First-principles data

compound; symmetry; system; theory; electron effective mass [m_e]
Ba1 O6 Pb1 Zr2; Cm; -; DFT (PBEsol); 0.67
Cs2Tl2Br3Cl3; Fmm2; +0.8% uniaxial strain along [010]; r2SCAN meta-GGA; 0.28